DFT results

monoclinic ZnWO4 (P2/c, no. 13), +2% uniaxial strain along [010] by DFT-PBEsol (remark: without LO-TO splitting) -> ω_max(Γ) 877 cm^-1 [measured: unstrained ZnWO4 (wolframite, P2/c): highest zone-centre phonon = 906.9 cm⁻¹ (298 K, highest Raman-active mode, Ag; infrared modes not listed, Raman spectroscopy)]
rhombohedral Zr3ON (R-3, no. 148) by DFT-PBEsol (remark: without LO-TO splitting) -> ω_max(Γ) 523 cm^-1
monoclinic Nb4VCrC2N4 (Cm, no. 8), +3% biaxial strain in the (100) plane, other dimensions held by DFT-PBEsol (remark: without LO-TO splitting) -> ω_max(Γ) 614 cm^-1
B2 KH, +1.2% biaxial strain in the (001) plane by hybrid DFT (HSE06) (remark: without LO-TO splitting) -> ω_max(Γ) 372 cm^-1